monoclinic hafnium oxide, vacancy–H defect pair (v_O–H_i), on the O site with 3 Hf neighbours at a mean 2.08 Å, net spin 1 μB at charge +2 and 0 μB at charge +1, in a metastable form at charge +1
functional: HISS
remark: one charge is never the lowest (negative U); the pair isn't bound at some charges; such values missed their lab check
vertical photoluminescence energy for electron capture at charge +2: 0.88 eV
vertical electron photoionization energy of the defect in charge state +1: 3.09 eV